PBE+D3(BJ) run on CdSSe4 (Pmn2_1, no. 31), +1.6% [100] uniaxial strain finished: hole effective mass (harmonic mean over directions) = 0.400 m₀, E(ε) − E(0) = 1.076 meV atom⁻¹, uniaxial stress (tension positive) = 0.741 GPa
LDA run on perovskite magnesium metagermanate (Pnma, no. 62) (remark: doubtful) finished: hole effective mass (harmonic mean over directions) = 1.617 m₀
GGA-PBEsol run on ordered In0.5Sc0.5N (R3m, no. 160) (remark: doubtful) finished: hole effective mass (harmonic mean over directions) = 0.934 m₀
GGA-PBE run on CdMg6O8Zn (C2/m, no. 12), +1.5% [100] uniaxial strain finished: hole effective mass (harmonic mean over directions) = 1.049 m₀, E(ε) − E(0) = 1.755 meV atom⁻¹, uniaxial stress (tension positive) = 3.887 GPa
GLLB-SC run on Si2CO6 (C2) finished: hole effective mass (harmonic mean over directions) = 3.217 m₀
rSCAN run on BaO6SrZr2 (Fm-3m, no. 225) (remark: doubtful) finished: hole effective mass (harmonic mean over directions) = 1.271 m₀
GGA-PBE run on BCOSc, freestanding sheet, lattice parameters set to InBCO values finished: hole effective mass (harmonic mean over directions) = 0.402 m₀
vdW-DF-C09 run on AlCuGeSe4 (I-4, no. 82), (100) in-plane biaxial strain of +2%, no out-of-plane cell relaxation finished: hole effective mass (harmonic mean over directions) = 0.294 m₀
GGA-PBE run on C2SiZr (R3m, no. 160), +0.8% [0001] uniaxial strain finished: hole effective mass (harmonic mean over directions) = 0.769 m₀, E(ε) − E(0) = 0.816 meV atom⁻¹, uniaxial stress (tension positive) = 2.439 GPa
GGA-PBE run on S7SeSn2Zr2 (P3m1, no. 156), at p = 0.5 GPa finished: hole effective mass (harmonic mean over directions) = 0.276 m₀
GGA-PBE run on Hf2O6Sn (P-3m1, no. 164) finished: hole effective mass (harmonic mean over directions) = 0.941 m₀
rev-vdW-DF2 run on h-boron nitride, at p = 3 GPa (remark: doubtful) finished: hole effective mass (harmonic mean over directions) = 0.885 m₀
r²SCAN run on AlGa2InO6 (R3, no. 146), +1% [1-100] uniaxial strain, lateral dimensions fixed (remark: doubtful) finished: hole effective mass (harmonic mean over directions) = 1.654 m₀
GGA-PBE run on AlN5Sc2Y2 (I4/mmm, no. 139) (remark: doubtful: the gap is so narrow that the bands may be inverted) finished: hole effective mass (harmonic mean over directions) = 0.365 m₀
LDA run on Cu3ScSe3 (R-3, no. 148), under biaxial strain of +3% in the (0001) plane finished: hole effective mass (harmonic mean over directions) = 0.258 m₀
TASK run on BaCaO6Ti2 (Amm2, no. 38), (001) in-plane biaxial strain of +2%, no out-of-plane cell relaxation finished: hole effective mass (harmonic mean over directions) = 1.356 m₀
PW91 run on wurtzite MgO (P63mc) finished: hole effective mass (harmonic mean over directions) = 0.940 m₀
r²SCAN run on Cd6S3Se2Te (Cm, no. 8), under biaxial strain of -1% in the (001) plane (remark: doubtful) finished: hole effective mass (harmonic mean over directions) = 0.386 m₀
GGA-PBE run on BaCaO6Zr2 (I-42m, no. 121) finished: hole effective mass (harmonic mean over directions) = 1.329 m₀
r²SCAN run on CN4Sn2 (Pm, no. 6) (remark: doubtful) finished: hole effective mass (harmonic mean over directions) = 1.158 m₀
GGA-PBE run on ordered Mg0.75Hg0.25F2 (C2/m, no. 12) (remark: doubtful) finished: hole effective mass (harmonic mean over directions) = 2.744 m₀
GGA-PBEsol run on rhombohedral FeF3 (R-3c), +2.25% shear strain between [11-20] and [1-100] (remark: doubtful) finished: hole effective mass (harmonic mean over directions) = 1.329 m₀
WC run on MgNi2O3 (P-3m1, no. 164) finished: hole effective mass (harmonic mean over directions) = 1.389 m₀, maximum site-projected spin moment = 1.541 μB
GLLB-SC run on GaInO3 (R-3, no. 148) (remark: doubtful) finished: hole effective mass (harmonic mean over directions) = 2.093 m₀